Calculated properties

According to LAK on r2SCAN geometries, an O atom (neighbours In at 2.17 Å (which has 6 O), In at 2.17 Å (6 O), In at 2.24 Å (6 O), In at 2.30 Å (5 O); 2.86 Å from the defect) at an O vacancy with one H 2.1 Å away (charge -1; as H on metal; the missing O was bonded to 3 In; the metals nearest to the vacant site are In at 1.7 Å, In at 1.8 Å, In at 2.2 Å, In at 3.6 Å and In at 3.9 Å) in amorphous indium zinc oxide with an atomic In:Zn ratio of 5:1 (remark: such values missed their lab check; a learned potential made the glass; the structure isn't a minimum in HSE06; metals trap two of the electrons, and in HSE06 such forms are almost never as stable as charge +1) has a NQCC C_Q for ¹⁷O of -2.82 MHz and an EFG asymmetry parameter η of 0.56.

At the HSE06 on r2SCAN geometries level, an O atom (bonded to 1 In and 2 Zn; 2.82 Å from the defect) at an O vacancy with one H 2.3 Å away (charge -1; as H on metal; the missing O was bonded to 2 In and 1 Zn; the metals nearest to the vacant site are In at 1.6 Å, In at 1.8 Å, Zn at 2.3 Å, Zn at 2.8 Å and Zn at 3.3 Å) in amorphous In-Ga-Zn oxide (In:Ga:Zn = 2:1:2) (remark: such values missed their lab check; a learned potential made the glass; metals trap two of the electrons, and in HSE06 such forms are almost never as stable as charge +1) shows a NQCC C_Q for ¹⁷O of 6.03 MHz.

According to r2SCAN, an O atom (bonded to 3 In and 1 Ga; 3.09 Å from the defect) at an O vacancy (charge 0; the missing O was bonded to 2 In and 1 Ga; nearest metals In at 1.6 Å, Ga at 1.7 Å, In at 2.6 Å, In at 3.3 Å and In at 3.6 Å) in amorphous indium gallium oxide with an atomic In:Ga ratio of 2:1 (remark: such values missed their lab check; a learned potential made the glass; the sign means little, as η is near 1) has a NQCC C_Q for ¹⁷O of 2.21 MHz and an EFG asymmetry parameter η of 0.98.

According to r2SCAN with semicore states, an O atom (bonded to 2 Ga and 1 Zn at 1.80 to 1.98 Å) in amorphous oxide with a metal composition of In:Ga:Zn = 1:3:2 (melt-quench model no. 6, without defects) (remark: such values missed their lab check; a learned potential made the glass) has a NQCC C_Q for ¹⁷O of 3.92 MHz.